Calculated properties

We ran PBEsol on r2SCAN+rVV10 geometries on an isolated slab with 6 metal-atom layers built from bulk ferroelectric Pca21 ZrO2 in the (101) orientation (c as the polar axis, uptake of 3 H2O per surface plus transfer of 1 H⁺ from the positive to the negative surface, cell area 37 Å²) (remark: not checked against measurements) and found that its E_form from bulk monoclinic P21/c and free molecular H2O at 0 K is -20.4 meV per cation.
When an unsupported 5-cation-layer Hf0.5Zr0.5O2 (111) slab cleaved from the centrosymmetric orthorhombic Pbcn phase (Miller indices referred to a 4.9 × 5.7 × 5.2 Å cell, alternating Hf and Zr planes, 2 H2O adsorbed per 48 Å² cell on each surface) is calculated with LDA on r2SCAN+rVV10 geometries (remark: not checked against measurements; it may have no barrier to the lower form; only metastable), the E_form from bulk monoclinic P21/c and free molecular H2O at 0 K is 219.5 meV per cation.
When a free-standing (101) film of 8 cation layers cut from monoclinic (P21/c) HfO2 (with 3 H2O taken up on each face per 41 Å² cell) is calculated with r2SCAN on r2SCAN+rVV10 geometries (remark: not checked against measurements), the E_form from bulk monoclinic P21/c and free molecular H2O at 0 K is -3.0 meV per cation.